{"formula": "sulvanite copper niobium sulfide", "case": "Mn_Nb defect, at the allowed chemical potentials that minimize its formation energy", "xc": "r2SCAN with HSE06 band edges", "remark": "further charges may be stable", "formation energy with the Fermi level at midgap [eV]": 0.34}
{"formula": "TlCrSn2Cl8", "sg": "P-1", "xc": "r2SCAN with spin–orbit coupling", "μ_orb of Cr (spins ∥ [−0.69 1 −0.75]) [μB]": -0.016, "μ_orb of Cr (spins ∥ [0.11 0.90 1]) [μB]": -0.015}
{"formula": "Y4PtGe8", "sg": "Pmm2", "xc": "r2SCAN", "Vzz at the Pt nucleus [×10²¹ V/m²]": 2.46, "η of the EFG at Pt": 0.61}
{"formula": "La3PN", "sg": "P21/m", "xc": "r2SCAN+rVV10", "mean atomic volume [Å3/atom]": 29.9}
{"formula": "MoBe22", "sg": "Fd-3m", "xc": "r2SCAN", "position of the lowest plasmon resonance [eV]": 19.62}
{"formula": "C12H11N3O2", "sg": "P-1", "xc": "r2SCAN+rVV10 shifted to the HSE06 gap", "Vd": 13}
{"formula": "HfSiSe", "sg": "P4/nmm", "case": "electrons", "xc": "r2SCAN with spin–orbit coupling", "remark": "The undoped crystal's own electrons and holes change the coefficient by 10 μV/K or more up to 10²¹ per cm³ at 300 K, up to 10²¹ at 600 K and up to 10²¹ at 900 K, and the second set's often at heavier doping and lower temperature too. Those values hang on the overlap, and on giving electrons and holes the same relaxation time. r2SCAN can close a real gap. HSE06 gives these bands no gap", "Seebeck coefficient at room temperature and a carrier concentration of 1e+21 cm⁻³ [μV/K]": 0}
{"formula": "CaWO4 (001)/Bi12SiO20 (100)", "xc": "r2SCAN+rVV10 with HSE06 band edges", "remark": "this method missed its lab check", "conduction band offset of CaWO4 with respect to Bi12SiO20 [eV]": 1.49}
{"formula": "Ti(PO4)F", "sg": "C2/c", "xc": "r2SCAN", "rms vibrational amplitude of O in the a direction at 298 K [Å]": 0.092, "r.m.s. amplitude of vibration of oxygen parallel to the b axis at 298 K [Å]": 0.088, "O c-axis RMS displacement at 298 K [Å]": 0.093, "rms vibrational amplitude of F in the a direction at 298 K [Å]": 0.108, "r.m.s. amplitude of vibration of fluorine parallel to the b axis at 298 K [Å]": 0.099, "F c-axis RMS displacement at 298 K [Å]": 0.107}
{"formula": "ordered BaTe0.5Se1.5", "sg": "Immm", "xc": "r2SCAN+rVV10", "T_lum (film thickness 10 nm) [%]": 68}
{"formula": "BaAl2Si2", "sg": "Cmcm", "xc": "r2SCAN with spin–orbit coupling", "remark": "The undoped crystal's own electrons and holes change the coefficient by 10 μV/K or more up to 10²¹ per cm³ at 300 K, up to 10²¹ at 600 K and up to 10²¹ at 900 K, and the second set's often at heavier doping and lower temperature too. Those values, of which some even have their sign reversed, hang on the overlap, and on giving electrons and holes the same relaxation time. r2SCAN can close a real gap", "intrinsic S at room temperature [μV/K]": -6, "intrinsic S at 900 K [μV/K]": -4}
{"formula": "CdSnAs2 (100)/PdSe2 (001)", "xc": "r2SCAN+rVV10 with HSE06 band edges", "remark": "this method missed its lab check", "conduction band offset of CdSnAs2 with respect to PdSe2 [eV]": -0.42}
{"formula": "Na3PuV2Se6", "sg": "C2/m", "xc": "r2SCAN shifted to the HSE06 gap", "589 nm refractive index": 1.23}
{"formula": "Hf2Ti3N4", "sg": "P-3m1", "xc": "r2SCAN", "single-crystal elastic constant C44 [GPa]": 137}
{"formula": "Zr2FeCo3", "sg": "P63/mmc", "xc": "r2SCAN with spin–orbit coupling", "mL(Zr) with spins along the c direction [μB]": -0.007, "Zr orbital moment for magnetization along [120] [μB]": -0.009, "Fe orbital moment for magnetization along [120] [μB]": 0.048}
{"formula": "PtAg3Au4", "sg": "I4/mmm", "xc": "r2SCAN", "Vzz at the Pt nucleus [×10²¹ V/m²]": -2.90, "η of the EFG at Pt": 0.00, "Vzz at the Au nucleus [×10²¹ V/m²]": -5.90, "η of the EFG at Au": 0.33, "absolute value of the nuclear quadrupole coupling constant of gold [MHz]": 78.0, "highest zero-field quadrupole resonance frequency of the Au nuclei [MHz]": 39.7}
{"formula": "K2LiGaF6", "sg": "Fm-3m", "case": "Ni_Li defect, at the allowed chemical potentials that minimize its formation energy", "xc": "r2SCAN with HSE06 band edges", "remark": "further charges may be stable", "formation energy with the Fermi level at midgap [eV]": -0.35}
{"formula": "ZnIrF6", "sg": "R-3", "xc": "r2SCAN", "theoretical Eg^SOC [eV]": 0.67}
{"formula": "Cu2AuSbS4", "sg": "I-42m", "case": "conduction-band electrons", "xc": "HSE06 with spin–orbit coupling", "Seebeck coefficient at 600 K and a carrier concentration of 1e+18 cm⁻³ [μV/K]": -247, "Seebeck coefficient at 600 K and a carrier concentration of 1e+19 cm⁻³ [μV/K]": -167, "Seebeck coefficient at 600 K and a carrier concentration of 1e+20 cm⁻³ [μV/K]": -117}
{"formula": "Mo2C (010) contact on YScO3 (110)", "xc": "r2SCAN+rVV10 with HSE06 band edges", "remark": "this method failed a lab check: a barrier's change between two metals on one substrate", "electron injection barrier [eV]": 2.32, "hole injection barrier [eV]": 3.97}
{"formula": "ordered Ba0.25Sr0.75O", "sg": "Cmmm", "case": "strontium-site vanadium, 2b site (0.5, 0, 0)", "xc": "r2SCAN with HSE06 band edges", "E_CBM - E(+2/+1) [eV]": 1.20, "donor ionization energy (+1/0) [eV]": 0.81}
{"formula": "Sr2Co(BO3)2", "sg": "C2/m", "case": "evaluated at temperature T = 300 K", "xc": "r2SCAN+U", "phonon frequency at which cumulative κ_lat reaches 50% of the total [cm⁻¹]": 71, "phonon frequency at which cumulative κ_lat reaches 90% of the total [cm⁻¹]": 227}
{"formula": "B4 zinc(II) oxide", "case": "Cl_O defect", "xc": "r2SCAN with HSE06 band edges", "remark": "further charges may be stable", "E(+1/0) - E_VBM [eV]": 2.49}
{"formula": "NaCl-type lithium iodide", "xc": "PBE+D3", "highest Γ-point phonon frequency including LO-TO splitting [cm⁻¹]": 292, "longitudinal optical phonon frequency at the Γ point [cm⁻¹]": 292}
{"formula": "Sc8CoNi2", "sg": "C2/m", "xc": "r2SCAN with spin–orbit coupling", "magnetic anisotropy constant K [MJ/m³]": 0.0038, "E_MAE [meV per magnetic atom]": 0.0050}
{"formula": "KZnB3O6", "sg": "P-1", "case": "evaluated at temperature T = 300 K", "xc": "r2SCAN", "median lifetime of the phonons responsible for heat conduction along the hardest heat-flow direction [ps]": 7.7}
{"formula": "Ni14IrZn", "sg": "Amm2", "xc": "r2SCAN", "Vzz at the Ir nucleus [×10²¹ V/m²]": -2.52, "η of the EFG at Ir": 1, "absolute value of the nuclear quadrupole coupling constant of iridium [MHz]": 49.7, "highest zero-field quadrupole resonance frequency of the Ir nuclei [MHz]": 28.7}
{"formula": "ZrFePt6", "sg": "P4/mmm", "xc": "r2SCAN", "η of the EFG at Fe": 0.25}
{"formula": "Cs5IrO6", "sg": "C2/m", "xc": "r2SCAN", "DOS(EF) (with SOC) [per eV per atom]": 0.28}
{"formula": "Mg2Ti4O9", "sg": "P-3c1", "xc": "r2SCAN+U shifted to the HSE06 gap", "α at 589 nm (direct transitions only) [per μm]": 26}
{"formula": "NiAuBi2", "sg": "P-3m1", "case": "197Au Mössbauer effect", "xc": "r2SCAN", "Au quadrupole splitting [mm/s]": -1.96, "Vzz at the Au nucleus [×10²¹ V/m²]": -18.5, "η of the EFG at Au": 0.00}
{"formula": "SrAuGa3", "sg": "Cmcm", "xc": "r2SCAN", "Vzz at the Au nucleus [×10²¹ V/m²]": 12.1, "η of the EFG at Au": 0.15}